Calculated properties

Formula & Symmetry & Theory & Remark & E$_{f}$ [eV/atom] \\
\hline
Sc$_{3}$Au$_{2}$Al$_{2}$Zn$_{2}$ & Cm, no. 8 & optB86b-vdW & doubtful: it includes the strain energy of another functional's geometry & -0.61 \\
Al$_{2}$BAs$_{3}$ & Imm2, no. 44 & DFT-PBEsol & - & -0.17 \\
SnGe$_{2}$ & C2/m, no. 12 & rMS-RPBEl & doubtful: it includes the strain energy of another functional's geometry & 0.06 \\
Ti$_{4}$SiC$_{2}$ & Cmcm, no. 63 & DFT (LDA) & - & -0.88 \\
BaPb5HfO8 & Immm & DFT-HSE06 & - & -1.66 \\
In$_{8}$Ga$_{4}$Sb$_{9}$P$_{3}$ & Fmm2, no. 42 & DFT-r2SCAN & - & -0.24 \\
Pd2Cd5In & P3m1 & DFT-r2SCAN & - & -0.27 \\
Zn$_{5}$S$_{4}$Se & I-4, no. 82 & DFT-HSE06 & - & -0.92 \\